At the r2SCAN on r2SCAN+rVV10 geometries level, an I atom (bonded to Si) of intact adsorbed SiH2I2 on clean Si(100)-p(2×2) with buckled dimers (coverage = 0.85/nm2) (remark: at best metastable, as a reacted form is lower) shows a Bader charge on I in the ground state of -0.54 e, a q_Bader(I) with the core hole (hole charge included) of 0.10 e and a number of electrons gained by the adsorbate on core-hole formation from Bader analysis, which overestimates the charge transfer of 0.33.